{"formula": "rutile titanium(IV) oxide", "case": "Tc replacing Ti, charge +1, spin 1, about C2 symmetry, nucleus: Tc with 6 O at 1.85 to 2.04 Å, part of the defect and with the most spin", "xc": "PBEsol on HSE06 geometries", "remark": "transition-metal guests' couplings missed their lab check; the orbital term is left out, and may be large", "isotropic ⁹⁹Tc hyperfine coupling a [MHz]": -205, "⁹⁹Tc dipolar hyperfine constant b (A∥ = a + 2b) [MHz]": 58.0}
{"formula": "gaseous AlMe(SiH3)", "case": "name: methyl(silyl)aluminium", "xc": "binary-encounter-Bethe (BEB) theory on G0W0 levels//ωB97X-D3(BJ)", "remark": "not checked against measurements", "total electron ionization cross section at 50 eV [Å²]": 12.1, "total electron ionization cross section at 70 eV [Å²]": 12.0, "total electron ionization cross section at 100 eV [Å²]": 11.0, "total electron ionization cross section at 200 eV [Å²]": 8.00, "total electron ionization cross section at 500 eV [Å²]": 4.40, "total electron ionization cross section at 1000 eV [Å²]": 2.59}
{"formula": "gaseous tert-butylamine (tBuNH2)", "case": "C atom (bonded to 3 H and C; one of 3 alike), isolated molecule", "xc": "all-electron r2SCAN ΔSCF on r2SCAN+rVV10 geometries", "XPS chemical shift of C 1s vs. C bonded to 4 H in CH4(g) [eV]": -0.51}
{"formula": "fluorinated bixbyite-phase Y2O3 (111) surface with 3.1 bridging F per nm²", "case": "recoil ejection of O from the surface, kick along the outward normal to the O atom, which has 3 O-Y bonds to the surface and lies 0.55 Å below the highest atom, 1.94 nm² cell at 0 K, one trajectory after a recoil of 10.79 eV", "xc": "r2SCAN molecular dynamics", "vertical rise Δz of O at 4.78 fs [Å]": 0.54, "vertical rise Δz of O at 9.93 fs [Å]": 1.07, "vertical rise Δz of O at 14.83 fs [Å]": 1.52, "vertical rise Δz of O at 21.88 fs [Å]": 2.04, "vertical rise Δz of O at 30.25 fs [Å]": 2.57, "vertical rise Δz of O at 38.07 fs [Å]": 3.01}
{"formula": "pristine m-ZrO2(-111)", "case": "ordered monolayer of the carboxylic acid C12H24O3 (R-COOH → RCOO* + H*, R = 11-hydroxyundecyl, H* on a surface anion), 4.51 molecules per nm², 2 per cell", "xc": "rev-vdW-DF2", "remark": "this kind of calculation missed its lab check", "z_max(molecules) − z_max(uncoated surface), excluding H atoms [Å]": 12.9}
{"formula": "P21/c ZrO2 with C substituting on 3.12% of anion sites, charge-balanced by O vacancies at 3.12% site concentration", "case": "stress-free, Zr32C2O60 cell", "xc": "DFT-HSE06", "mean static relative permittivity at constant strain": 19.3, "lowest principal clamped static permittivity ε^S": 17.4, "intermediate principal static dielectric constant at constant strain": 20.2, "maximum principal value of the clamped static dielectric tensor (constant strain)": 20.4}
{"formula": "MgO2Zn", "sg": "Pmc2_1", "case": "Ag interstitial defect, an ordered alloy", "xc": "DD-RSH-CAM", "remark": "this charge state isn't settled", "closest silver–oxygen distance, charge state +3 [Å]": 2.13, "closest silver–oxygen distance, charge state +2 [Å]": 1.96, "closest silver–oxygen distance, charge state +1 [Å]": 2.14, "closest silver–oxygen distance, charge state 0 [Å]": 2.18}
{"formula": "Gd-doped m-ZrO2 (P21/c), 12.5 cat% Gd, with 3.12% compensating O vacancies", "case": "clamped to the polar phase's (001) plane at 0% biaxial strain, in its own lowest orientation, one quasi-random Zr28Gd4O62 cell", "xc": "DFT-PBEsol", "remark": "not checked against measurements; a more distorted form of the stress-free polar phase is lower", "energy difference from the polar Pca2_1 film, E − E_film(Pca2_1) [meV per formula unit]": -32.3}